Crystal, Symmetry, System, Theory, Remark, Result
MgZn4S5, R3m, +3% biaxial strain in the (0001) plane, PBE+D3, -, hole conductivity effective mass (directional harmonic mean) 0.489 m_0
C1 O8 Si2 Sn1, P3, -, GGA-PBE, -, hole conductivity effective mass (directional harmonic mean) 2.439 m_0
ordered Sc0.6Ga0.2Al0.2N, R3m, -, r2SCAN+rVV10, -, hole conductivity effective mass (directional harmonic mean) 0.668 m_0
Hf1 O4 Si1, P2, +4.5% shear strain between [001] and [010], GGA-PBEsol, doubtful, hole conductivity effective mass (directional harmonic mean) 2.342 m_0
ordered Ge0.125Si0.875, P-43m, -, GGA-PBEsol, doubtful: the gap is so narrow that the bands may be inverted, hole conductivity effective mass (directional harmonic mean) 0.208 m_0
Li8 O6 Sn1, R-3, +1% biaxial strain in the (10-10) plane, GGA-PBEsol, doubtful, hole conductivity effective mass (directional harmonic mean) 1.905 m_0
ordered Na0.5Li0.5GaTe2, P-42c, -, PW91, -, hole conductivity effective mass (directional harmonic mean) 0.408 m_0
ordered Hf0.25Zr0.75O2, Amm2, +3.6% shear strain between [001] and [010], GGA-PBEsol, doubtful, hole conductivity effective mass (directional harmonic mean) 1.732 m_0
BiPO4, Cmcm, -, PBE+D3, -, hole conductivity effective mass (directional harmonic mean) 0.756 m_0
ordered Mg0.5Zn0.5O, R-3m, -, LDA+U, -, hole conductivity effective mass (directional harmonic mean) 1.197 m_0
Mg4CdO5, Immm, at 8 GPa, GGA-PBEsol, -, hole conductivity effective mass (directional harmonic mean) 1.716 m_0
elpasolite (K2NaAlF6), -, -2% biaxial strain in the (111) plane, GGA-PBE, doubtful, hole conductivity effective mass (directional harmonic mean) 3.868 m_0
ordered Mg0.5Zn0.5Al2O4, F-43m, -, GGA-PBEsol, doubtful, hole conductivity effective mass (directional harmonic mean) 1.073 m_0
As2 Ga1 In5 P4, P1, -1% uniaxial strain along [010], GGA-PBEsol, -, hole conductivity effective mass (directional harmonic mean) 0.091 m_0; E_strained − E_unstrained 0.720 meV/atom; longitudinal stress in uniaxial tension (+) or compression (−) -0.883 GPa
Ba1 O6 Pb1 Zr2, Amm2, +1.5% biaxial strain in the (001) plane, GGA-PBEsol, doubtful, hole conductivity effective mass (directional harmonic mean) 1.408 m_0
Cs2 Li1 S4 V1, Fddd, -, GGA-PBE, -, hole conductivity effective mass (directional harmonic mean) 2.274 m_0
As2 Cl2 Na3 V1, Fmm2, at 1 GPa, vdW-DF-cx, -, hole conductivity effective mass (directional harmonic mean) 0.402 m_0
Fe1 Nb1 O4, Cmmm, -, GGA-PBEsol, doubtful: the gap is so narrow that the bands may be inverted, hole conductivity effective mass (directional harmonic mean) 0.918 m_0
Ba2 O6 Sn1 Ti1, Amm2, +0.8% uniaxial strain along [100], GLLB-SC, doubtful, hole conductivity effective mass (directional harmonic mean) 1.333 m_0
Ge1 O6 Si1 Sn1, P2, -, GGA-PBE, doubtful, hole conductivity effective mass (directional harmonic mean) 2.426 m_0
Ga1 In1 O6 Zn3, R3m, -1.5% uniaxial strain along [0001], GGA-PBE, -, hole conductivity effective mass (directional harmonic mean) 0.931 m_0; E_strained − E_unstrained 1.546 meV/atom; longitudinal stress in uniaxial tension (+) or compression (−) -2.504 GPa
InGaAl2P4, Pm, -1.5% uniaxial strain along [010], GGA-PBEsol, -, hole conductivity effective mass (directional harmonic mean) 0.360 m_0; E_strained − E_unstrained 1.832 meV/atom; longitudinal stress in uniaxial tension (+) or compression (−) -1.787 GPa
ordered AlSe0.25S0.75, P3m1, -, PBE+D3(BJ), -, hole conductivity effective mass (directional harmonic mean) 0.563 m_0
InGa2AlO6, R3, +2.4% biaxial strain in the (0001) plane, revTPSS, doubtful, hole conductivity effective mass (directional harmonic mean) 1.712 m_0
O3 Pb1 Sn1, Pm-3m, on the lattice of PbTiO3, r2SCAN+rVV10, -, hole conductivity effective mass (directional harmonic mean) 0.647 m_0
Ba1 O6 Sn1 Zr2, Pmm2, -, r²SCAN, doubtful, hole conductivity effective mass (directional harmonic mean) 2.086 m_0
ordered Na0.5K1.5S, Fd-3m, -, PW91, -, hole conductivity effective mass (directional harmonic mean) 2.745 m_0
I4 S1 Sb4 Se3, Pm, -2% uniaxial strain along [100], PBE+D3(BJ), doubtful, hole conductivity effective mass (directional harmonic mean) 1.260 m_0
ordered W0.5Mo0.5S2, P-6m2, +1.5% biaxial strain in the (0001) plane, optB88-vdW, -, hole conductivity effective mass (directional harmonic mean) 0.616 m_0
ordered Ge1.5Sn1.5N4, Pm, -, GGA-PBE, doubtful, hole conductivity effective mass (directional harmonic mean) 1.635 m_0
Al2 Pb1 Te4, I422, -, revPBE, -, hole conductivity effective mass (directional harmonic mean) 0.588 m_0
O12 P3 Rb1 Sn2, R-3, -0.8% uniaxial strain along [0001], GGA-PBEsol, doubtful, hole conductivity effective mass (directional harmonic mean) 5.964 m_0